{"formula": "bare Ru(0001)", "case": "reaction Ru(EtCp)2 → C14H17Ru* + H* (by C-H scission; Ru(EtCp)2 = bis(ethylcyclopentadienyl)ruthenium) at a full inhibitor layer of butanethiol (bound by BuSH → C4H9S* + ½ H2; 5.7 per nm²), less one molecule per cell,, 1.57 nm² cell, gas at 10 Pa", "xc": "transition-state theory on r2SCAN+rVV10", "remark": "not checked against measurements; an unconfirmed saddle; with estimated vibrations", "Arrhenius activation energy referenced to the adsorbed state at 250 °C [eV]": 0.65, "log10 of the forward prefactor in s⁻¹ at 250 °C, with the adsorbed state as the initial state": 12.8, "lg(k/s⁻¹) for the reaction starting from the adsorbed state, 250 °C": 6.6, "log10(k_−1/s⁻¹) for the reverse step at 250 °C": 9.1, "log10 of the reactive sticking probability at 250 °C": -6.2}
{"formula": "amorphous SiO2 film surface with an areal OH density of 4.1/nm²", "case": "reaction CH3O3S* + H2 → MeSO3H + H* at a full inhibitor layer of methanesulfonic acid (bound by MeSO3H + OH* → CH3SO3* + H2O; 3.4 per nm²), 1.45 nm² cell, gas at 10 Pa", "xc": "transition-state theory on HSE06-D3(BJ)//r2SCAN+rVV10", "remark": "r2SCAN+rVV10 missed its lab check on layers' densities and losses; one patch of a glass that a learned potential made; the slab has a lower form", "Arrhenius activation energy referenced to the adsorbed state at 250 °C [eV]": 1.76, "lg(k/s⁻¹) for the reaction starting from the adsorbed state, 250 °C": -7.1, "log10(k_−1/s⁻¹) for the reverse step at 250 °C": 0.7, "Arrhenius activation energy for desorption of the gaseous product at 250 °C [eV]": 0.72, "log10 k_des (k_des in s⁻¹) for the gaseous product at 250 °C": 9.9, "log10 of the reactive sticking probability at 250 °C": -19.6}
{"formula": "TiN(100) (clean surface)", "case": "reaction Ru(EtCp)(dmpd) → Ru(dmpd)* + EtCp* (Ru(EtCp)(dmpd) = (2,4-dimethylpentadienyl)(ethylcyclopentadienyl)ruthenium) at a full inhibitor layer of aniline (bound by aniline → C6H6N* + ½ H2; 4.5 per nm²), 1.78 nm² cell, gas at 10 Pa", "xc": "transition-state theory on optB88-vdW//r2SCAN+rVV10", "remark": "not checked against measurements; a structure isn't fully relaxed; a surface atom is drawn up, over an unknown barrier; from a constrained structure, not a true saddle; its electronic state is in doubt; with estimated vibrations", "Arrhenius activation energy referenced to the adsorbed state at 250 °C [eV]": 5.49, "lg(k/s⁻¹) for the reaction starting from the adsorbed state, 250 °C": -39.0, "log10 of the reactive sticking probability at 250 °C": -52.3}
{"formula": "amorphous Si3N4 surface with 4.3 NH2 nm⁻² and 4.3 NH nm⁻²", "case": "reaction [C8H17O3P]H* + MoCl5 → [C8H17O3P]MoCl4* + HCl at a full inhibitor layer of octylphosphonic acid (bound by OctPO3H2 + NH2* → PC8H18O3* + NH3; 4.3 per nm²), less one molecule per cell,, 1.16 nm² cell, gas at 10 Pa", "xc": "transition-state theory on optB88-vdW//r2SCAN+rVV10", "remark": "not checked against measurements; an unconfirmed saddle; its edge-sharing tetrahedra may be unusually reactive; one patch of a glass that a learned potential made; the reference layer relaxed to a lower form; the slab has a lower form; with estimated vibrations", "Arrhenius activation energy referenced to the adsorbed state at 400 °C [eV]": 0.96, "lg(k/s⁻¹) for the reaction starting from the adsorbed state, 400 °C": 4.6, "log10 of the reactive sticking probability at 400 °C": -7.7}
{"formula": "bare tungsten(110)", "case": "reaction Hf(MeCp)2Me2 → HfC13H15* + H* + H* + CH3* (in which further bonds part too; Hf(MeCp)2Me2 = dimethylbis(methylcyclopentadienyl)hafnium), 1.13 nm² cell, gas at 10 Pa", "xc": "transition-state theory on optB88-vdW//r2SCAN+rVV10", "remark": "r2SCAN+rVV10 missed its lab check on sticking probabilities; a higher saddle may lie on the way; crowded by its periodic images; other bonds change too; the adsorbed molecule has a nearly broken bond; with estimated vibrations", "Arrhenius activation energy referenced to the adsorbed state at 250 °C [eV]": 0.15, "lg(k/s⁻¹) for the reaction starting from the adsorbed state, 250 °C": 12.0}
{"formula": "bare cobalt(0001)", "case": "reaction Hf(NMe2)4 → Hf(NMe2)3* + NMe2* (Hf(NMe2)4 = tetrakis(dimethylamido)hafnium) at a full inhibitor layer of bis(dimethylamino)dimethylsilane (bound by SiMe2(NMe2)2 → SiC6H17N2* + ½ H2; 0.7 per nm²), 1.47 nm² cell, gas at 10 Pa", "xc": "transition-state theory on r2SCAN+rVV10", "remark": "not checked against measurements; an unconfirmed saddle; the inhibitors move aside, over an unknown barrier; with estimated vibrations", "Arrhenius activation energy referenced to the adsorbed state at 250 °C [eV]": 0.45, "log10 of the forward prefactor in s⁻¹ at 250 °C, with the adsorbed state as the initial state": 13.1, "lg(k/s⁻¹) for the reaction starting from the adsorbed state, 250 °C": 8.8, "log10(k_−1/s⁻¹) for the reverse step at 250 °C": 4.4, "log10 of the forward rate per site in s⁻¹ at 250 °C, ignoring the reverse reaction": 4.1}
{"formula": "amorphous HfO2 film surface with an areal OH density of 6.7/nm²", "case": "reaction [C5H13O2Si]* + Ru(tmm)(CO)3 → [C5H13O2Si]Ru(tmm)(CO)2* + CO (Ru(tmm)(CO)3 = tricarbonyl(trimethylenemethane)ruthenium) at a full inhibitor layer of trimethoxy(propyl)silane (bound by Si(nPr)(OMe)3 + H* → SiC5H13O2* + CH4O; 2.5 per nm²), 1.19 nm² cell, gas at 10 Pa", "xc": "transition-state theory on HSE06-D3(BJ)//r2SCAN+rVV10", "remark": "not checked against measurements; one patch of a glass that a learned potential made; with estimated vibrations", "Arrhenius activation energy referenced to the adsorbed state at 250 °C [eV]": 1.86, "lg(k/s⁻¹) for the reaction starting from the adsorbed state, 250 °C": -4.8, "log10(k_−1/s⁻¹) for the reverse step at 250 °C": 10.8, "log10 of the reactive sticking probability at 250 °C": -18.5}
{"formula": "amorphous Al2O3 with 7.2 OH per nm²", "case": "reaction O-H* + MoCp2H2 → O-MoH2(C5H5)* + CpH (MoCp2H2 = bis(cyclopentadienyl)dihydridomolybdenum) at a full inhibitor layer of (dimethylamino)trimethylsilane (bound by SiMe3(NMe2) + H* → SiC3H9* + C2H7N; 2.7 per nm²), less one molecule per cell,, 1.11 nm² cell, gas at 10 Pa", "xc": "transition-state theory on optB88-vdW//r2SCAN+rVV10", "remark": "not checked against measurements; one patch of a glass that a learned potential made; the slab has a lower form; with estimated vibrations", "Arrhenius activation energy referenced to the adsorbed state at 250 °C [eV]": 2.01, "lg(k/s⁻¹) for the reaction starting from the adsorbed state, 250 °C": -7.1, "log10(k_−1/s⁻¹) for the reverse step at 250 °C": 5.4, "log10 of the reactive sticking probability at 250 °C": -14.8}
{"formula": "bare copper(111)", "case": "reaction AlMe2(OiPr) → C5H12AlO* + H* (by C-H scission; AlMe2(OiPr) = isopropoxodimethylaluminium) at a full inhibitor layer of butanethiol (bound by BuSH → C4H9S* + ½ H2; 6.1 per nm²), 1.48 nm² cell, gas at 10 Pa", "xc": "transition-state theory on rev-vdW-DF2//r2SCAN+rVV10", "remark": "not checked against measurements; a surface atom is drawn up, over an unknown barrier; from a constrained structure, not a true saddle; with estimated vibrations", "Arrhenius activation energy referenced to the adsorbed state at 250 °C [eV]": 2.96, "lg(k/s⁻¹) for the reaction starting from the adsorbed state, 250 °C": -16.4, "log10 of the reactive sticking probability at 250 °C": -31.8}
{"formula": "bare platinum(111)", "case": "reaction Ru(tmm)(CO)3 → Ru(tmm)(CO)2* + CO* (Ru(tmm)(CO)3 = tricarbonyl(trimethylenemethane)ruthenium) at a full inhibitor layer of acetylacetone (enol) (bound by Hacac → C5H7O2* + ½ H2; 2.4 per nm²), less one molecule per cell,, 1.67 nm² cell, gas at 10 Pa", "xc": "transition-state theory on optB88-vdW//r2SCAN+rVV10", "remark": "not checked against measurements; with estimated vibrations", "Arrhenius activation energy referenced to the adsorbed state at 250 °C [eV]": 0.28, "lg(k/s⁻¹) for the reaction starting from the adsorbed state, 250 °C": 10.4, "log10(k_−1/s⁻¹) for the reverse step at 250 °C": 12.1, "log10 of the forward rate per site in s⁻¹ at 250 °C, ignoring the reverse reaction": 4.2}
{"formula": "hydroxylated monoclinic ZrO2(-111), with 4.5 bridging OH per nm²", "case": "reaction O-H* + Hf(NMe2)4 → O-Hf(NMe2)3* + HNMe2 (Hf(NMe2)4 = tetrakis(dimethylamido)hafnium) at a full inhibitor layer of (dimethylamino)trimethylsilane (bound by SiMe3(NMe2) + H* → SiC3H9* + C2H7N; 3.0 per nm²), less one molecule per cell,, 1.33 nm² cell, gas at 10 Pa", "xc": "transition-state theory on r2SCAN+rVV10", "remark": "not checked against measurements; with estimated vibrations", "Arrhenius activation energy referenced to the adsorbed state at 250 °C [eV]": 0.45, "log10 of the forward prefactor in s⁻¹ at 250 °C, with the adsorbed state as the initial state": 13.1, "lg(k/s⁻¹) for the reaction starting from the adsorbed state, 250 °C": 8.7, "log10(k_−1/s⁻¹) for the reverse step at 250 °C": 9.0, "log10 of the reactive sticking probability at 250 °C": -6.5}
{"formula": "bare C54 TiSi2(001) surface", "case": "reaction MoCp2H2 → MoH(C5H5)2* + H* (MoCp2H2 = bis(cyclopentadienyl)dihydridomolybdenum), 1.57 nm² cell, gas at 10 Pa", "xc": "transition-state theory on optB88-vdW//r2SCAN+rVV10", "remark": "r2SCAN+rVV10 missed its lab check on sticking probabilities; a higher saddle may lie on the way; the adsorbed molecule has a nearly broken bond; the slab has a lower form", "Arrhenius activation energy referenced to the adsorbed state at 250 °C [eV]": 0.29, "lg(k/s⁻¹) for the reaction starting from the adsorbed state, 250 °C": 10.8}
{"formula": "bare NiSi(010) surface, indexed in Pnma with b as the shortest axis", "case": "reaction SiMe3(NMe2) → C5H14NSi* + H* (by C-H scission; SiMe3(NMe2) = (dimethylamino)trimethylsilane), 1.13 nm² cell, gas at 10 Pa", "xc": "transition-state theory on optB88-vdW//r2SCAN+rVV10", "remark": "r2SCAN+rVV10 missed its lab check on sticking probabilities; the slab has a lower form; with estimated vibrations", "Arrhenius activation energy referenced to the adsorbed state at 250 °C [eV]": 1.05, "lg(k/s⁻¹) for the reaction starting from the adsorbed state, 250 °C": 2.1, "log10(k_−1/s⁻¹) for the reverse step at 250 °C": 6.6, "log10 of the reactive sticking probability at 250 °C": -5.1}
{"formula": "amorphous Ta2O5 film surface with an areal OH density of 4.7/nm²", "case": "reaction O-H* + Mo(cht)(CO)3 → O-Mo(CO)3(cht·H)* (Mo(cht)(CO)3 = tricarbonyl(cycloheptatriene)molybdenum), 1.27 nm² cell, gas at 10 Pa", "xc": "transition-state theory on rev-vdW-DF2//r2SCAN+rVV10", "remark": "this method missed its lab check on sticking probabilities; one patch of a glass that a learned potential made; the saddle may be that of another motion; the slab has a lower form; with estimated vibrations", "Arrhenius activation energy referenced to the adsorbed state at 250 °C [eV]": 1.14, "lg(k/s⁻¹) for the reaction starting from the adsorbed state, 250 °C": 1.8, "log10(k_−1/s⁻¹) for the reverse step at 250 °C": 6.0, "log10 of the forward rate per site in s⁻¹ at 250 °C, ignoring the reverse reaction": -2.1}
{"formula": "Si(110), with one H on each top Si atom", "case": "reaction PH2(tBu) → PH(tBu)* + H* (opening one of the surface's Si-Si bonds; PH2(tBu) = (tert-butyl)phosphine), 1.25 nm² cell, gas at 10 Pa", "xc": "transition-state theory on HSE06-D3(BJ)//r2SCAN+rVV10", "remark": "r2SCAN+rVV10 missed its lab check on sticking probabilities", "Arrhenius activation energy referenced to the adsorbed state at 250 °C [eV]": 1.45, "lg(k/s⁻¹) for the reaction starting from the adsorbed state, 250 °C": -2.2, "log10(k_−1/s⁻¹) for the reverse step at 250 °C": 2.9, "log10 of the forward rate per site in s⁻¹ at 250 °C, ignoring the reverse reaction": -11.1}
{"formula": "bare Mo(110)", "case": "reaction RuCp2 → C10H9Ru* + H* (by C-H scission; RuCp2 = bis(cyclopentadienyl)ruthenium), 1.12 nm² cell, gas at 10 Pa", "xc": "transition-state theory on rev-vdW-DF2//r2SCAN+rVV10", "remark": "this method missed its lab check on sticking probabilities; crowded by its periodic images; the adsorbed molecule has a nearly broken bond", "Arrhenius activation energy referenced to the adsorbed state at 250 °C [eV]": 0.53, "lg(k/s⁻¹) for the reaction starting from the adsorbed state, 250 °C": 7.3}
{"formula": "Cu2O(100) with 5.6×10¹⁴ cm⁻² bridging OH (copper native oxide model)", "case": "reaction O-H* + Ru(tmm)(CO)3 → O-Ru(CO)3(tmm·H)* (Ru(tmm)(CO)3 = tricarbonyl(trimethylenemethane)ruthenium) at a full inhibitor layer of (dimethylamino)trimethylsilane (bound by SiMe3(NMe2) + H* → SiC3H9* + C2H7N; 2.8 per nm²), less one molecule per cell,, 1.43 nm² cell, gas at 10 Pa", "xc": "transition-state theory on rev-vdW-DF2//r2SCAN+rVV10", "remark": "not checked against measurements; with estimated vibrations", "Arrhenius activation energy referenced to the adsorbed state at 250 °C [eV]": 1.32, "lg(k/s⁻¹) for the reaction starting from the adsorbed state, 250 °C": 0.1, "log10(k_−1/s⁻¹) for the reverse step at 250 °C": 8.4, "log10 of the forward rate per site in s⁻¹ at 250 °C, ignoring the reverse reaction": -8.7}
{"formula": "amorphous MoO3 with 4.1 OH/nm² (model of the native oxide on Mo)", "case": "reaction O-H* + HfCl4 → O-HfCl3* + HCl, 1.46 nm² cell, gas at 10 Pa", "xc": "transition-state theory on rev-vdW-DF2//r2SCAN+rVV10", "remark": "this method missed its lab check on sticking probabilities; one patch of a glass that a learned potential made", "Arrhenius activation energy referenced to the adsorbed state at 250 °C [eV]": 0.23, "lg(k/s⁻¹) for the reaction starting from the adsorbed state, 250 °C": 10.4, "log10(k_−1/s⁻¹) for the reverse step at 250 °C": 11.5, "log10 of the reactive sticking probability at 250 °C": -0.4}